| compound | space group | case | functional | remark | result |
|---|---|---|---|---|---|
| YSc6InN8 | P4/mmm, #123 | neutral Sc vacancy (V_Sc) (site 2 of 3), 32-atom cell, chemical potentials of the pure elements | PET-OMat-S (machine-learned potential) | - | defect formation energy 8.98 eV |
| Au6In3Sb2 | P21/c, #14 | - | PBEsol | - | volume per atom 21.4 A^3/atom |
| CaMgIn | P4/nmm | (100) surface, 13.4 Å film | WC | doubtful: it includes the strain energy of another functional's geometry | γ_surf 0.87 J m-2 |
| Ni3RuCo4Si3Ge | Pm, #6 | - | HSE06 | - | magnetic moment 0.52 μ_B/atom |